Computed values

monoclinic InGaZnO4 (P2/m), Ir_Ga center, Ga and Zn ordered in rows, charge +1, spin 1/2, about Cs symmetry, nucleus: Zn with 4 O at 1.95 to 2.05 Å, 3.45 Å from the atom with the most spin, mean of 2 alike
functional: DD-PBE0 on HSE06 geometries
⁶⁷Zn quadrupolar coupling constant C_Q: 16.3 MHz
net unpaired spin inside the atomic Voronoi polyhedron: 0.006 electrons

B4 ZnO, Mg_Zn-V_Zn pair, charge 0, spin 1, about C1 symmetry, nucleus: Zn with 4 O at 1.93 to 2.01 Å, 3.97 Å from the atom with the most spin
functional: r²SCAN on HSE06 geometries
⁶⁷Zn quadrupolar coupling constant C_Q: 10.9 MHz
net unpaired spin inside the atomic Voronoi polyhedron: 0.015 electrons

β-Si3N4 (P63/m), Zn_Si center, charge -1, spin 1/2, about Cs symmetry, nucleus: Zn with 4 N at 1.91 to 1.99 Å, part of the defect, 1.99 Å from the atom with the most spin
functional: DD-PBE0 on HSE06 geometries
⁶⁷Zn quadrupolar coupling constant C_Q: 16.1 MHz
net unpaired spin inside the atomic Voronoi polyhedron: 0.008 electrons

diamond cubic Si (Fd-3m), C_Si-Zn_Si pair, charge -1, spin 1/2, about Cs symmetry, nucleus: Zn with 1 C at 2.12 Å and 3 Si at 2.42 to 2.53 Å, part of the defect, 2.51 Å from the atom with the most spin
functional: DD-PBE0 on HSE06 geometries
⁶⁷Zn quadrupolar coupling constant C_Q: 27.4 MHz
net unpaired spin inside the atomic Voronoi polyhedron: 0.108 electrons